At the LDA level, tetragonal Sn3Ge2C in I-4m2, no. 119 ([001] axis strained uniaxially by -2%) shows a density of electronic states g(E) within roughly 0.2 eV on either side of the Fermi level of 0.151 states/eV per atom, a strain energy of 2.102 meV/atom and a uniaxial stress σ (positive in tension) of -1.381 GPa.
At the LAK level, In2Al2N3Sb in Cm shows a density of electronic states g(E) within roughly 0.2 eV on either side of the Fermi level of 0.166 states/eV per atom.
According to PBEsol, orthorhombic copper germanium sulphide (Cu2GeS3) in Imm2, no. 44 ([010] axis strained uniaxially by -2.25%) has a density of electronic states g(E) within roughly 0.2 eV on either side of the Fermi level of 0.104 states/eV per atom, a strain energy of 3.169 meV/atom and a uniaxial stress σ (positive in tension) of -2.477 GPa.
According to MS0, TaRu4Al3 in P4/mmm has a density of electronic states g(E) within roughly 0.2 eV on either side of the Fermi level of 0.498 states/eV per atom.